1. Hf on Ta's site in amorphous Cu50Ta50, mean over sites: RPBE on r²SCAN geometries (remark: the same calculation in r2SCAN missed its lab check; a learned potential made the glass; only 1 site gave a value; sites were chosen for an easy hop of the host's atom) activation energy of the vacancy hop relative to that of Ta itself (difference in barriers minus vacancy binding) -1.15 eV